Task: estimate the r2SCAN result for Hf2VAl3 (P6_3/mmc).
Answer: permittivity at 633 nm (ε1) 1.5 and permittivity at 633 nm (ε2) 23

Task: estimate the r2SCAN+rVV10 result for Y6Te3SeS2 (C2/m).
Answer: permittivity at 633 nm (ε1) -1.3 and permittivity at 633 nm (ε2) 14

Task: estimate the r2SCAN result for Pd3Ge (Cmcm).
Answer: permittivity at 633 nm (ε1) -6.4 and permittivity at 633 nm (ε2) 16

Q: What does r2SCAN give for V2WRh5 (Pbam)?
A: The permittivity at 633 nm (ε1) is -8.5 and the permittivity at 633 nm (ε2) is 42.

Q: What does r2SCAN give for Ca2Ag5Zn (Cmcm)?
A: The permittivity at 633 nm (ε1) is -17 and the permittivity at 633 nm (ε2) is 10.

Task: estimate the r2SCAN result for LaZnSn (P-6m2).
Answer: permittivity at 633 nm (ε1) 5.1 and permittivity at 633 nm (ε2) 12

Task: estimate the r2SCAN result for Sc3MgAu2 (Pmc2_1).
Answer: permittivity at 633 nm (ε1) -0.29 and permittivity at 633 nm (ε2) 14

Task: estimate the r2SCAN+rVV10 result for chromium ditelluride (CrTe2) (Cmce).
Answer: permittivity at 633 nm (ε1) 4.5 and permittivity at 633 nm (ε2) 8.3

Q: What does r2SCAN give for CaMgRh (Pnma)?
A: The permittivity at 633 nm (ε1) is -6.5 and the permittivity at 633 nm (ε2) is 17.

Q: What does r2SCAN give for praseodymium dihydride (PrH2) (Fm-3m)?
A: The permittivity at 633 nm (ε1) is 6.1 and the permittivity at 633 nm (ε2) is 3.1.

Q: What does r2SCAN give for Ti6BAs2 (P-62m)?
A: The permittivity at 633 nm (ε1) is -3.0 and the permittivity at 633 nm (ε2) is 24.

Task: estimate the r2SCAN result for Sc3MgAl2 (P4/mmm).
Answer: permittivity at 633 nm (ε1) -3.5 and permittivity at 633 nm (ε2) 25

Q: What does r2SCAN give for Fe4CoPt3 (I4/mmm)?
A: The permittivity at 633 nm (ε1) is 0.21 and the permittivity at 633 nm (ε2) is 26.

Task: estimate the r2SCAN result for DyNi2B2 (C2/c).
Answer: permittivity at 633 nm (ε1) -0.48 and permittivity at 633 nm (ε2) 15

Q: What does r2SCAN give for MgAgGa (P-62m)?
A: The permittivity at 633 nm (ε1) is -7.3 and the permittivity at 633 nm (ε2) is 27.

Q: What does r2SCAN+rVV10 give for Cu2AsTe4 (P-42m)?
A: The permittivity at 633 nm (ε1) is 2.0 and the permittivity at 633 nm (ε2) is 11.

Task: estimate the r2SCAN result for Y5Ag2Sb (I4/mcm).
Answer: permittivity at 633 nm (ε1) -4.3 and permittivity at 633 nm (ε2) 12

Q: What does r2SCAN give for YCu2Al (Fm-3m)?
A: The permittivity at 633 nm (ε1) is -0.90 and the permittivity at 633 nm (ε2) is 14.

Task: estimate the r2SCAN result for Mg6AuBi2 (P-62m).
Answer: permittivity at 633 nm (ε1) 8.0 and permittivity at 633 nm (ε2) 32

Q: What does r2SCAN give for Ca2AgAu4Ge3 (P-4m2)?
A: The permittivity at 633 nm (ε1) is -3.6 and the permittivity at 633 nm (ε2) is 16.

Task: estimate the r2SCAN result for BaPdAl3 (I4mm).
Answer: permittivity at 633 nm (ε1) -12 and permittivity at 633 nm (ε2) 15

Q: What does r2SCAN give for Ta2NbW3Mo6 (Immm)?
A: The permittivity at 633 nm (ε1) is -2.9 and the permittivity at 633 nm (ε2) is 22.

Q: What does r2SCAN give for Ni5AlAs2 (Immm)?
A: The permittivity at 633 nm (ε1) is -8.0 and the permittivity at 633 nm (ε2) is 16.

Q: What does r2SCAN give for Y6RuPd5 (Cmmm)?
A: The permittivity at 633 nm (ε1) is -4.4 and the permittivity at 633 nm (ε2) is 11.